| Compound | Theory | Minimum Al-Al distance [Å] |
|---|---|---|
| Σ11 (110) twist grain boundary in fcc Al | r2SCAN | 2.61 |